half-Heusler RhScTe; r2SCAN meta-GGA; bulk modulus 121 GPa
Y2Ir3Al5 (space group Ibam); r2SCAN meta-GGA; bulk modulus 140 GPa
NiP8W (space group P-31c); r2SCAN meta-GGA; bulk modulus 153 GPa
TaPd12In3 (space group P4/mmm); r2SCAN meta-GGA; bulk modulus 171 GPa
ordered Cd0.8Zn0.2Se (space group I-4m2); r²SCAN+rVV10; bulk modulus 56 GPa
MnZn15 (space group P-6m2); r2SCAN meta-GGA; bulk modulus 95 GPa
NiSc2Si3 (space group Fmmm); r2SCAN meta-GGA; bulk modulus 118 GPa
Cu3Ir (space group Pnma); r2SCAN meta-GGA; bulk modulus 203 GPa
In2NY6 (space group Fm-3m); r2SCAN meta-GGA; bulk modulus 63 GPa
CrNaSe2 (space group R-3m); r²SCAN+rVV10; bulk modulus 56 GPa
Zr2Ga3C4 (space group P63/mmc); r2SCAN meta-GGA; bulk modulus 185 GPa
CaLi2O2 (space group P-3m1); r2SCAN meta-GGA; bulk modulus 99 GPa